First-principles data

At the GGA-PBEsol level, VTaC2 in P4/mmm shows a unit cell dimension a of 3.054 Å, a lattice parameter c of 4.299 Å, a density ρ of 10.60 g/cc, an average nearest-neighbor distance of 2.150 Å and a smallest interatomic separation of 2.150 Å.
At the GGA-PBEsol level, a nanosheet of NbWTe4 shows a unit cell dimension a of 3.533 Å, a b of 6.126 Å, an average nearest-neighbor distance of 2.729 Å, a thickness d from the bottommost to the topmost atom of 3.838 Å and an average distance from Te to its 3 nearest neighbors of 2.753 Å.
According to GGA-PBEsol, Nb-site Ta in NbSF2 in P4/mmm (25% Ta) has a unit cell dimension a of 4.056 Å, a lattice parameter c of 4.672 Å, an average distance from the impurity site to the 4 nearest atoms of 2.004 Å and a relative change in volume per atom of 0.075 %.
According to GGA-PBE, ZrTiCu2 in P4/mmm has a unit cell dimension a of 3.132 Å, a lattice parameter c of 6.506 Å, a density ρ of 6.925 g/cc, an average nearest-neighbor distance of 2.688 Å and a smallest interatomic separation of 2.622 Å.
At the r²SCAN level, V substituting for Ta in TaNbC2 in R-3m (1 in 7) shows a unit cell dimension a of 3.151 Å, a lattice parameter c of 15.45 Å, an average distance from the impurity site to the 6 nearest atoms of 2.207 Å and a relative change in volume per atom of -1.014 %.
At the GGA-PBE level, Al-site Mg (site 1 of 2) in ordered In0.5Al0.5P in P3m1 (1 in 8) shows a unit cell dimension a of 4.046 Å, a lattice parameter c of 13.38 Å, an average distance from the impurity site to the 4 nearest atoms of 2.529 Å and a relative change in volume per atom of 0.766 %.
According to r²SCAN, MgNiO2 in R-3m has a unit cell dimension a of 2.971 Å and a lattice parameter c of 14.34 Å.
According to GGA-PBEsol, Fe2Pt3Ni3 in Pmm2 has a unit cell dimension a of 3.644 Å, a b of 5.292 Å and a lattice parameter c of 5.242 Å.
At the GGA-PBE level, Hf-site Pb in HfZrCN in P4/mmm (1 in 8) shows a unit cell dimension a of 3.301 Å, a lattice parameter c of 4.657 Å, an average distance from the impurity site to the 6 nearest atoms of 2.486 Å and a relative change in volume per atom of 2.815 %.
At the GGA-PBEsol level, Ni2AuIn2 in P3m1 shows a unit cell dimension a of 4.281 Å, a lattice parameter c of 5.223 Å, a density ρ of 10.89 g/cc, an average nearest-neighbor distance of 2.561 Å and a smallest interatomic separation of 2.508 Å.
At the r²SCAN level, S-site P in ordered Sn0.5Ge0.5S0.5Te0.5 in R3m (25% P) shows a unit cell dimension a of 4.065 Å, an average distance from the impurity site to the 6 nearest atoms of 2.833 Å and a relative change in volume per atom of -2.747 %.
According to r²SCAN, Sn-site In in ordered Sn0.25Si0.75 in R-3m (1 in 8) has a unit cell dimension a of 4.030 Å, a lattice parameter c of 40.08 Å, an average distance from the impurity site to the 4 nearest atoms of 2.544 Å and a relative change in volume per atom of -0.199 %.